compound; space group; case; functional; remark; energy of substitution [eV]
BaCaZn; P4/nmm; Cu substituting for Zn, 1 in 8; r²SCAN; -; 0.6
MgIn2Bi; P4/mmm, #123; thallium incorporated on the indium sublattice (Tl_In), on 1 of 16 sublattice sites; TM; doubtful: it includes the strain energy of another functional's geometry; 0.0
Bi2SSeCl2; P3m1, #156; antimony incorporated on the bismuth sublattice (Sb_Bi) (next to 3 Cl and 3 Se), on 1 of 8 sublattice sites; rVV10; -; 0.4
TaVO5; Pnma, #62; germanium incorporated on the tantalum sublattice (Ge_Ta), on 1 of 4 sublattice sites; GAM; doubtful: it includes the strain energy of another functional's geometry; 6.0
1T-platinum disulphide; -; gallium incorporated on the platinum sublattice (Ga_Pt), on 1 of 9 sublattice sites; SevenNet-l3i5 (machine-learned potential); doubtful: it includes the strain energy of another functional's geometry; -0.1
Nb3TiC2Ge2; P3m1; Zr substituting for Ti, 1 in 4; optB88-vdW; doubtful: it includes the strain energy of another functional's geometry; 0.0
In4P3As; I212121; S substituting for As, 1 in 4; GGA-PBEsol; -; 0.0
TiNbAlC; P-3m1, #164; tungsten incorporated on the titanium sublattice (W_Ti), on 1 of 8 sublattice sites; SevenNet-l3i5 (machine-learned potential); -; 0.7
UFe5Si3; P4/mmm, #123; indium incorporated on the silicon sublattice (In_Si) (8-fold site), on 1 of 12 sublattice sites; PET-OMat-S (machine-learned potential); -; 2.5
LaSc2O4; I41/amd, #141; lutetium incorporated on the scandium sublattice (Lu_Sc), on 1 of 8 sublattice sites; optB88-vdW; doubtful: it includes the strain energy of another functional's geometry; 0.2
theta-aluminum(III) oxide; C2/m, #12; hydrogen incorporated on the oxygen sublattice (H_O) (site 2 of 3), on 1 of 36 sublattice sites; r²SCAN; doubtful: a missing or small moment may come from starting with too little spin, or none; 8.8
AuCuIn; I4mm, #107; zinc incorporated on the copper sublattice (Zn_Cu), on 1 of 9 sublattice sites; vdW-DF-cx; doubtful: it includes the strain energy of another functional's geometry; -0.1
BaAu2P4; Fddd; Sb substituting for P, 1 in 16; PET-OMat-S (machine-learned potential); -; 0.5
Ti6O7; C2/m, #12; selenium incorporated on the oxygen sublattice (Se_O) (site 3 of 4), on 1 of 14 sublattice sites; MACE-MPA-0 (machine-learned potential); -; 4.2
ordered In0.5Al0.5P; I-42d, #122; germanium incorporated on the indium sublattice (Ge_In), on 1 of 8 sublattice sites; GGA-PBEsol; -; 1.1
Be17Zr2; R-3m, #166; sodium incorporated on the zirconium sublattice (Na_Zr), on 1 of 4 sublattice sites; r²SCAN; -; 4.1
AgBC4N4; P-43m; Cu substituting for Ag, 1 in 4; GGA-PBEsol; -; -1.0
Y2PdSe; R-3m, #166; tellurium incorporated on the selenium sublattice (Te_Se), on 1 of 7 sublattice sites; MACE-MPA-0 (machine-learned potential); -; 0.9
Ti5RhPd4; P4/mmm; W substituting for Ti (site 3 of 3), 1 in 20; GGA-PBEsol; -; 1.3
Tl2TeCl2Br4; C2/m; Pb substituting for Tl, 1 in 8; GGA-PBEsol; -; 0.9
Ga4NPAs2; Amm2, #38; antimony incorporated on the arsenic sublattice (Sb_As), on 1 of 8 sublattice sites; HSE; -; 1.1
La4InGe; P21/m; K substituting for La (next to 2 Ge and 1 In), 1 in 16; GGA-PBEsol; -; 1.5
Ta2Se; P4/nmm, #129; nitrogen incorporated on the selenium sublattice (N_Se), on 1 of 8 sublattice sites; mBEEF; doubtful: it includes the strain energy of another functional's geometry; -0.3
AgCuZnSiTe4; I-4, #82; boron incorporated on the silicon sublattice (B_Si), on 1 of 4 sublattice sites; MACE-MPA-0 (machine-learned potential); -; 1.2
Pd6CuBi; P4/mmm, #123; lead incorporated on the bismuth sublattice (Pb_Bi), on 1 of 4 sublattice sites; PET-OMat-S (machine-learned potential); -; 0.1
ScInS3; Cc, #9; chlorine incorporated on the sulfur sublattice (Cl_S) (next to 2 In and 1 Sc), on 1 of 18 sublattice sites; SevenNet-l3i5+D3(BJ) (machine-learned potential); -; -0.6
ordered Sr0.5Ca2.5Mg2; P4/mmm, #123; zirconium incorporated on the calcium sublattice (Zr_Ca) (site 2 of 3), on 1 of 20 sublattice sites; GGA-PBEsol; -; 1.5
HfVGa; Imma, #74; titanium incorporated on the vanadium sublattice (Ti_V), on 1 of 12 sublattice sites; optB88-vdW; doubtful: it includes the strain energy of another functional's geometry; -0.1
Ag9Cu3Sn4; Pm, #6; lead incorporated on the tin sublattice (Pb_Sn) (site 4 of 4), on 1 of 8 sublattice sites; optB88-vdW; doubtful: it includes the strain energy of another functional's geometry; 0.3
BaIrO3; C2/c; Gd substituting for Ba (10-fold site), 1 in 6; HSE; doubtful: it includes the strain energy of another functional's geometry; -2.6
Rh4SiP; R-3m; Cl substituting for P, 1 in 4; HSE; -; 4.9
TaW3N4; Pmm2, #25; molybdenum incorporated on the tungsten sublattice (Mo_W) (site 2 of 3), on 1 of 12 sublattice sites; r²SCAN; -; -0.6